Simulation summary

harmonic transition-state theory on RPBE//rev-vdW-DF2 gives cyclo[C(CHCH)CHCHCHCHCH]* + O* → cyclo[C(CHC)CHCHCHCHCH]* + OH* on Ru(10$\bar{1}$5) a lg(k$_{f}$/s⁻¹) at 200 °C, site-normalised, unit coverages of -0.5, a lg(k$_{f}$/s⁻¹) at 300 °C, site-normalised, unit coverages of 1.9, a lg(k$_{f}$/s⁻¹) at 400 °C, site-normalised, unit coverages of 3.6 and a log10 of the reverse rate coefficient in s⁻¹ per surface site at 300 °C, for unit coverages of the reacting species of 0.8.

harmonic transition-state theory on RPBE//rev-vdW-DF2 predicts that the decomposition of surface-bound SiH$_{2}$F$_{2}$ to surface-bound SiHF$_{2}$ and hydrogen adatom on Mo(110) (remark: it probably has a faster way to split) has a decadic logarithm of the forward rate coefficient in s⁻¹ at 200 °C of 12.7, a decadic logarithm of the forward rate coefficient in s⁻¹ at 300 °C of 12.8, a decadic logarithm of the forward rate coefficient in s⁻¹ at 400 °C of 12.8, a log10 of the reverse rate coefficient in s⁻¹ per surface site at 300 °C, for unit coverages of the reacting species of 10.3 and a log10 γ at 300 °C, γ = reaction probability per gas-surface collision of 0.0.

harmonic transition-state theory on optB88-vdW//rev-vdW-DF2 predicts that the surface reaction CH$_{3}$C(O)NC_ads → CH$_{3}$CO_ads + CN_ads over Ir(111) (remark: the same calculation in rev-vdW-DF2 missed its lab check on barriers) has a decadic logarithm of the forward rate coefficient in s⁻¹ at 200 °C of 1.0, a decadic logarithm of the forward rate coefficient in s⁻¹ at 300 °C of 2.9, a decadic logarithm of the forward rate coefficient in s⁻¹ at 400 °C of 4.3 and a log10 of the reverse rate coefficient in s⁻¹ per surface site at 300 °C, for unit coverages of the reacting species of 4.2.

harmonic transition-state theory on r²SCAN+rVV10//rev-vdW-DF2 gives Rh(CH$_{2}$CHCH$_{2}$)$_{3}$* → Rh(CH$_{2}$CHCH$_{2}$)$_{2}$(CH$_{2}$CHCH)* + H* on Rh(111) precovered with 5.1 O/nm² (lateral cell area: 1.57 nm²) (remark: the same calculation in rev-vdW-DF2 missed its lab check on clean surfaces' barriers; the slab's lower magnetic state isn't used; may be too fast, as any rise to the separated fragments isn't counted) a decadic logarithm of the forward rate coefficient in s⁻¹ at 200 °C of 6.2, a decadic logarithm of the forward rate coefficient in s⁻¹ at 300 °C of 7.3 and a decadic logarithm of the forward rate coefficient in s⁻¹ at 400 °C of 8.2.

harmonic transition-state theory on RPBE//rev-vdW-DF2 gives decomposition of adsorbed Ir(CH$_{2}$CHCH$_{2}$)$_{3}$ to adsorbed Ir(CH$_{2}$CHCH$_{2}$)$_{2}$ and adsorbed CH$_{2}$CHCH$_{2}$ on Al/Ir-terminated IrAl(110) (remark: only an estimate, as no saddle converged; the reactant is unbound in this method, so this means little) a decadic logarithm of the forward rate coefficient in s⁻¹ at 200 °C of 5.3, a decadic logarithm of the forward rate coefficient in s⁻¹ at 300 °C of 6.9 and a decadic logarithm of the forward rate coefficient in s⁻¹ at 400 °C of 8.0.

harmonic transition-state theory on r²SCAN+rVV10//rev-vdW-DF2 predicts that the reaction Ta(N(CH3)2)5(NH)* → Ta(N(CH3)2)4(NH)* + N(CH3)2* on N-terminated ε-TaN(10-11) (remark: the same calculation in rev-vdW-DF2 missed its lab check on barriers) has a decadic logarithm of the forward rate coefficient in s⁻¹ at 200 °C of 6.1, a decadic logarithm of the forward rate coefficient in s⁻¹ at 300 °C of 7.3, a decadic logarithm of the forward rate coefficient in s⁻¹ at 400 °C of 8.2 and a log10 of the reverse rate coefficient in s⁻¹ per surface site at 300 °C, for unit coverages of the reacting species of -20.4.